According to HSE06, a (100) slab of TaTi$_{2}$Ge$_{2}$ (P4/mbm) (10.2 Å thick film) has a theoretical E$_{g}$ of 0.00 eV.
According to HISS, a two-dimensional crystal of Sn$_{4}$GeS$_{4}$Se$_{6}$ (Cm) (2-layer stack) has a theoretical E$_{g}$ of 1.47 eV.
According to r²SCAN, a (110) slab of Zn$_{5}$La$_{4}$Ca (P4/mmm) (10.4 Å thick film) has a theoretical E$_{g}$ of 0.00 eV.
According to r²SCAN, BiMg$_{8}$ (I4/mmm) has a theoretical E$_{g}$ of 0.00 eV.
According to r²SCAN, PdCa$_{2}$H$_{4}$ (I4/mmm) has a theoretical E$_{g}$ of 0.49 eV.
At the r²SCAN level, a (11-20) slab of AlGaSe$_{3}$ (R3c) (12.9 Å thick film) (remark: doubtful: the cells may differ in a second way, such as a distortion that only some of them made, so their differences needn't come from the stated change) shows a theoretical E$_{g}$ of 1.39 eV.
According to HSE06, a (11-20) slab of InHf$_{2}$N (R3m) (8.0 Å thick film) has a theoretical E$_{g}$ of 0.00 eV.
At the HSE06+D3(BJ) level, a two-dimensional crystal of V$_{2}$SnPtSe$_{8}$ (C2/m) (2-layer stack) shows a theoretical E$_{g}$ of 0.00 eV.
At the HSE06 level, Nb$_{4}$Ti (I4/m) shows a theoretical E$_{g}$ of 0.00 eV.
According to PBEsol+D3(BJ), Al$_{2}$Ga$_{2}$As$_{3}$Sb (Cmm2) has a theoretical E$_{g}$ of 0.49 eV.
According to HSE06, a (10-10) surface slab of Sn$_{2}$Al$_{3}$PtCa$_{3}$ (slab thickness of about 12 Å, indexed in the ordered cell, Ca atoms nearest the surface replaced with Sr) has a theoretical E$_{g}$ of 0.00 eV.
At the r²SCAN level, a (0001) film of MoRu2 (about 13 Å thick) shows a theoretical E$_{g}$ of 0.00 eV.